Simulation summary

Crystal, Space group, Theory, Remark, Result, experiment
Ag2Rb2SSe3Zr, P1, r²SCAN+rVV10, -, V/N 29 Å^3/atom, -
Al3HfNi3Zr2, Amm2, r²SCAN, -, computed SOC-corrected band gap 0.00 eV, -
C13H13Cl2CuN3OS, P-1, r²SCAN+rVV10, -, electron effective mass mn* (density of states) 8.5 m_e; effective density of states in the conduction band at 300 K 6.2e+20 cm⁻³; E(next same-spin CB) − E(lowest CB) 0.00 eV; energy separation to the opposite-spin conduction band minimum 1.68 eV; mh* 19 m_e; hole DOS mass mdh 9.8 m_e, -
As2SeS2, R-3m, HSE, -, computed minimum vertical gap between the valence and conduction bands 1.32 eV; computed SOC-corrected band gap 1.14 eV, As2SeS2 (amorphous): optical gap = 2.1 eV
Ag4Ga2Y, Cmmm, r²SCAN, -, elastic tensor component C11 100 GPa; elastic tensor component C12 92.3 GPa; elastic tensor component C13 82.5 GPa; elastic tensor component C22 114 GPa; elastic tensor component C23 84.6 GPa; elastic tensor component C33 104 GPa, -
Co5CuS8, F-43m, r²SCAN, -, orbital-resolved DOS at EF for Cu 3d (eV⁻¹ per Cu atom) 0.25; orbital-resolved DOS at EF for Co 3d (eV⁻¹ per Co atom) 0.33; orbital-resolved DOS at EF for S 3p (eV⁻¹ per S atom) 0.27, -
CoFe6Ir, P4/mmm, r²SCAN, -, "intraband plasma frequency 5.28 eV; r.m.s. Fermi speed 6.45 ×10⁵ m/s; ρλ 13.0 ×10⁻¹⁶ Ω m²; ωp,min 5.24 eV; highest plasma frequency ωp in any direction 5.30 eV; resistivity–mean free path product along the best axis 13.0 ×10⁻¹⁶ Ω m²", -
Br6KNpSn, P-31c, HSE, -, computed energy gap 3.7 eV, -
C7H7N2NdO8, P-1, r²SCAN+rVV10, -, G-modulus 13.8 GPa; Young's modulus E 36.1 GPa; Poisson's ratio ν 0.31; mass per unit volume 2.61 g/cc; hydrostatic bulk modulus 26.7 GPa; universal elastic anisotropy (AU) 2.8, -
CrTe2Zr6, P-62m, r²SCAN, "metallic, and in good metals electrons carry most of the heat", bulk modulus divided by modulus of rigidity 2.13; longitudinal speed of sound 4.90 km s⁻¹; transverse acoustic velocity 2.63 km s⁻¹; Debye sound velocity vD 2.94 km s⁻¹; ΘD 313 K; minimum lattice thermal conductivity κ_min 0.73 W/m·K, -
Ag3Al2Ga3, C2/m, r²SCAN, -, average Bader volume per Ag atom 22.5 Å^3; average Bader volume per Ga atom 19.0 Å^3; average Bader volume per Al atom 11.5 Å^3, -
Bi3Pd7, C2/m, r²SCAN, -, mean Bader charge on palladium atoms -0.24 e; mean Bader charge on bismuth atoms 0.57 e, -
scheelite-type O4SmV, -, r²SCAN, -, mean Bader charge on samarium atoms 2.30 e; mean Bader charge on vanadium atoms 2.30 e; mean Bader charge on oxygen atoms -1.15 e, -
C4H12Cl4S2Zr, Cc, HSE, -, computed minimum vertical gap between the valence and conduction bands 4.33 eV; computed SOC-corrected band gap 4.32 eV, -
L10 MnIr, P4/mmm, r²SCAN, -, absorptive part of the interband relative permittivity at 3 eV 29; absorptive part of the interband relative permittivity at 5 eV 7.4, -
AlLa2Ni6Si, C2/m, r²SCAN, -, reflectivity at 450 nm 50 %; reflectivity at 550 nm 58 %; reflectivity at 633 nm 64 %; reflectivity at 650 nm 65 %, -